Computed values

Zr₄CuSe₄S₄ (F-43m), (001) facet, 10.4 Å film / LDA (remark: doubtful: it includes the strain energy of another functional's geometry) / surface energy γ 0.57 J m⁻²
ordered ZnS₀.₂Se₀.₆Te₀.₂ (R3m) / Stillinger-Weber (force field) / lowest q = 0 optical phonon frequency ν_opt (minus sign if imaginary) 42.92 cm^-1
Mn₂ZrWO₈ (Cmmm), (100) facet, 9.7 Å film / HSE06 (remark: not the ground state; doubtful: it includes the strain energy of another functional's geometry) / surface energy γ 1.42 J m⁻²
YRh₂Zn₂ (P4/mbm), (100) facet, 10.8 Å film / PBEsol / surface energy γ 1.97 J m⁻²